- wurtzite InN (space group P63mc), interstitial Pt: HSE06 (remark: an unsure finite-size correction; a lower state may be missing; this method missed its lab check on levels) ZPL (e⁻ capture at q = +2) 0.37 eV, relaxation energy E_rel (electron capture, initial charge +2) 0.85 eV, mean phonon energy Eph for capture of an electron by the +2 charge state 54 meV, classical CC-diagram barrier to nonradiative electron trapping by a defect of charge +2 0.07 eV
- a single Pt adatom on Ir(111) under 3% of biaxial compression: RPBE (remark: the same calculation in r2SCAN+rVV10 missed its lab check on metal adatoms) adsorption energy relative to the free atom (negative = bound) -4.142 eV
- decomposition of surface-bound Ni(CH₃N(CH₂)CH₂CH(CH₃)O) to adsorbed Ni and adsorbed CH₃N(CH₂)CH₂CH(CH₃)O on nickel (111): harmonic transition-state theory on optB88-vdW//rev-vdW-DF2 (remark: the same calculation in rev-vdW-DF2 missed its lab check on barriers; DFT didn't follow the whole path) lg(k_fwd/s⁻¹) at 200 °C 4.7, lg(k_fwd/s⁻¹) at 300 °C 5.9, lg(k_fwd/s⁻¹) at 400 °C 6.8, log10 of the reverse rate constant in s⁻¹ at 300 °C, per site at unit coverages 9.1
- HfZrO4 (space group Pc), Ta on Hf's site, polar orthorhombic phase, Hf and Zr in alternate (001) planes, charge 0, spin 1/2, about C1 symmetry, nucleus: O with 1 Ta at 2.12 Å, 2 Zr at 2.15 to 2.25 Å and 1 Hf at 2.25 Å, 2.12 Å from the atom with the most spin: HSE06 Fermi contact hyperfine coupling a_iso of ¹⁷O 1.37 MHz, ¹⁷O anisotropic HFCC A_aniso (A∥ = A_iso + 2A_aniso) -3.56 MHz, ¹⁷O NQCC 0.90 MHz, quadrupole asymmetry parameter 0.72, spin density integrated over the atom's Voronoi cell 0.040 electrons, p-orbital spin population in the atom's PAW sphere 0.006 electrons
- Si₃Ge (space group P-4m2) with substitutional P occupying 0.521% of the Si sublattice (1.9×10²⁰ atoms/cm³), ordered alloy, periodic array of neutral dopants, site beside 4 Si, at the undoped r2SCAN lattice, site symmetry -42m, no spin-orbit coupling: TASK on r2SCAN geometries (remark: the same calculation in HSE06 missed its lab check; another form is close in energy, and other methods may prefer it) optical mass for the same number of electrons added to the frozen bands of the undoped host 0.446 m0, bare plasma energy for the same number of electrons in the rigid bands of the undoped host 0.763 eV
- amorphous Ga-Zn oxide (Ga:Zn = 2:1), Zn atom (bonded to 4 O; to 3 O without the defect; 3.99 Å from the defect) at an O vacancy with one H 4.1 Å away (charge -1; as H on metal; the missing O was bonded to 2 Ga and 1 Zn; the metals nearest to the vacant site are Zn at 1.3 Å, Ga at 1.4 Å, Ga at 2.5 Å, Ga at 3.3 Å and Ga at 3.7 Å): r2SCAN (remark: not checked against measurements; a learned potential made the glass; metals trap two of the electrons; includes a lasting rearrangement of the glass; without the cell's charged background, about 0.2 eV higher per unit of positive charge; with the core hole its sign may differ) Zn 1s binding energy shift without final-state effects, relative to the Zn average in the defect-free film 0.15 eV, change in the atom's initial-state Zn 1s binding energy on introducing the defect -0.62 eV
- wurtzite AlN (space group P6₃mc, #186), complex of Zn incorporated on the Al sublattice and Hf incorporated on the Al sublattice (ZnAl–HfAl), charge -1, spin 1/2, about Cs symmetry, nucleus: N with 3 Al at 1.87 to 1.89 Å and 1 Hf at 2.13 Å, 2.13 Å from the atom with the most spin: DD-PBE0 on HSE06 geometries ¹⁴N quadrupole coupling constant e²qQ/h 0.59 MHz, spin density integrated over the atom's Voronoi cell 0.052 electrons
- Cl-for-Co substitution at the B20 CoSi(001)‖bcc-Ta(110) coincidence interface, one solute atom per 1.15 nm², matched at 6:15 surface cells, rotated by 1°, Ta strained by 2.7% and -3.2%: r2SCAN (remark: this method missed its lab check; an idealized interface, with no sites tried inside the Ta; r2SCAN probably overstates its magnetism; the host has moments that may be an artifact; the interface was relaxed in a higher electronic state; the conductor would break within itself first) Rice-Wang ΔW_sep per solute, solute retained on the cleaved CoSi surface (< 0 embrittling) -3.53 eV, solute-induced change in the work of separation per unit area, with the solute left on the CoSi fracture surface -0.49 J/m²